When tetragonal Cu₂Bi₂O₂SSe (P4mm, #99) (uniaxial strain ε = -1.2% along [001]) is calculated with r2SCAN+D3(BJ), the lowest optical phonon at the zone centre (negative if imaginary) is 49.04 cm⁻¹.
We ran r²SCAN on orthorhombic Pb₂HfSnO₆ (lead hafnium tin oxide) (Imm2, #44) (lattice parameters set to Pb₂HfTiO₆ values) and found that its lowest optical phonon at the zone centre (negative if imaginary) is -53.21 cm⁻¹, its mean electronic relative permittivity is 5.315 and its long-wavelength refractive index (mean over directions) is 2.305.
We ran GGA-PBEsol on rhombohedral Y₃AlN₄ (yttrium aluminum nitride) (R3m, #160) (lattice parameters set to In₃AlN₄ values) and found that its lowest optical phonon at the zone centre (negative if imaginary) is -37.56 cm⁻¹.
We ran GGA-PBEsol on rhombohedral Ag₂SnSb₂ (silver tin antimonide) (R3̄m, #166) and found that its lowest optical phonon at the zone centre (negative if imaginary) is 62.12 cm⁻¹.
When orthorhombic intermetallic Ti₃Mo (Immm, #71) is calculated with PET-MAD-S 1.6 (machine-learned potential), the lowest optical phonon at the zone centre (negative if imaginary) is 130.6 cm⁻¹.
When monoclinic Cd₂HgSe₃ (cadmium mercury selenide) (Cc, #9) (under biaxial strain of +0.75% in the (001) plane) is calculated with r²SCAN, the lowest optical phonon at the zone centre (negative if imaginary) is 24.10 cm⁻¹.
We ran GGA-PBEsol on tetragonal Na₃Cd₂Cl₇ (sodium cadmium chloride) (I4/mmm, #139) and found that its lowest optical phonon at the zone centre (negative if imaginary) is -92.85 cm⁻¹, its mean electronic relative permittivity is 3.055, its long-wavelength refractive index (mean over directions) is 1.748 and its birefringence (extraordinary less ordinary index) is -0.022.
We ran r²SCAN on tetragonal LaHgPO (P4/nmm, #129) and found that its lowest optical phonon at the zone centre (negative if imaginary) is 18.99 cm⁻¹.
We ran MACE-MPA-0 (machine-learned potential) on cubic intermetallic CuGaAl (F4̄3m, #216) and found that its lowest optical phonon at the zone centre (negative if imaginary) is 169.1 cm⁻¹.
When tetragonal Ag₂CdSe₄ (silver cadmium selenide) (I4₁/a, #88) (under 2 GPa) is calculated with r²SCAN (remark: doubtful: the cell's symmetry or starting geometry may have kept it from a lower structure), the lowest optical phonon at the zone centre (negative if imaginary) is 36.76 cm⁻¹.
We ran r²SCAN on MgGaAlSeS2Te (P1) (+1.6% biaxial strain in the (001) plane, other dimensions held) and found that its lowest optical phonon at the zone centre (negative if imaginary) is 75.02 cm⁻¹, its mean electronic relative permittivity is 5.284 and its long-wavelength refractive index (mean over directions) is 2.299.
We ran HISS on NiAs-type niobium(II) sulfide ([11̄00] axis strained by +2%, remaining dimensions unchanged) and found that its lowest optical phonon at the zone centre (negative if imaginary) is 153.7 cm⁻¹.